Computed values

Zn6TeS4Se (Cm) was studied in AM05, where its calculated energy band gap equals 1.7 eV.

Within PET-MAD-S 1.6 (machine-learned potential), InGaAl3Sb5 (R3m) is found to have an E_form of -0.2 eV per atom.

Within DFT (PBEsol), W2Mo2Ru3Pt (Cmm2) is found to have an electron-phonon coupling parameter of 0.950 and an average distance an electron travels between collisions at 300 K of 2.742 nm.

Mg4PdAl (I422) was studied in BLYP+SOC, where its V/N equals 20 Å3/atom.

Within DFT (PBEsol), ordered MgSe0.2Te0.8 (I-4m2) is found to have a hole eff. mass (directional harmonic avg.) of 0.457 m_e, a VRH shear modulus G of 12.11 GPa, a polycrystalline Young's modulus (Hill) of 32.86 GPa, an elastic tensor component C11 of 58.60 GPa and an elastic tensor component C12 of 23.79 GPa.

BaP (Immm) was studied in GLLB-SC, where its calculated energy band gap equals 1.4 eV.

Within DFT-LDA, Ca2ZnO3 (P-3m1) is found to have an average electron effective mass of 0.39 m_e.

kesterite-type Cu2ZnGeTe4 ((001) in-plane biaxial strain of -1.5%) was studied in HSE06 hybrid DFT, where its V/N equals 27 Å3/atom.